rhombohedral GaP3Se4Y8 [R-3m, No. 166], neutral Se antisite on the P site, 32-site supercell | PBEsol | density of states within about 0.4 eV of the Fermi energy: 0.329 states/eV per atom
monoclinic Al7Au2Sr3 [C2/m, No. 12], Sn substituting for Al (7-fold site), 1-in-21 replacement | PBEsol | density of states within about 0.4 eV of the Fermi energy: 0.414 states/eV per atom
SnSeTe [Pnma] | AM05 | density of states within about 0.4 eV of the Fermi energy: 0.238 states/eV per atom
tetragonal Ca2IrPt3Si4 [P-4m2, No. 115] | r2SCAN+SOC | density of states within about 0.4 eV of the Fermi energy: 0.342 states/eV per atom
monoclinic Nb2PdS6 [C2/m, No. 12] | LDA | density of states within about 0.4 eV of the Fermi energy: 0.176 states/eV per atom
trigonal HfP2Sb2Zr3 [P3m1, No. 156] | rev-vdW-DF2 | density of states within about 0.4 eV of the Fermi energy: 0.307 states/eV per atom
trigonal Ag3In4Sn [P3m1, No. 156] | r2SCAN (remark: doubtful) | density of states within about 0.4 eV of the Fermi energy: 0.357 states/eV per atom
AlIn3Ga2Te6 [Cm] | PBEsol | density of states within about 0.4 eV of the Fermi energy: 0.390 states/eV per atom | energy of mixing ΔE_mix (reference states: In2GaTe3 and Al2GaTe3, both in space group C2/m): -0.442 meV atom⁻¹
tetragonal CoPdZr4 [P4/mcc, No. 124], neutral Zr antisite on the Pd site, 24-site supercell | HSE06 | density of states within about 0.4 eV of the Fermi energy: 0.885 states/eV per atom
hexagonal CoGePd [P-62m, No. 189], Mn substituting for Co, 1-in-9 replacement | HSE06 (remark: not the ground state; doubtful: it relaxed to a cell whose proportions differ from the given one's by over 8%) | density of states within about 0.4 eV of the Fermi energy: 0.250 states/eV per atom | spin polarisation of the electronic states near the Fermi level: -1.57 % | total magnetization of the cell: 18.12 μ_B | highest spin magnetic moment among all atomic sites: 4.035 μ_B
tetragonal Bi4Ca2Sn [I4/mmm, No. 139] | r2SCAN | density of states within about 0.4 eV of the Fermi energy: 0.441 states/eV per atom
cubic AlCrFeW [F-43m, No. 216], Si substituting for Al, 1-in-8 replacement | r2SCAN+rVV10 (remark: doubtful: the cells may be in different spin or electronic states, so their differences needn't come from the stated change) | density of states within about 0.4 eV of the Fermi energy: 0.694 states/eV per atom | spin polarisation of the electronic states near the Fermi level: -73.51 % | highest spin magnetic moment among all atomic sites: 1.126 μ_B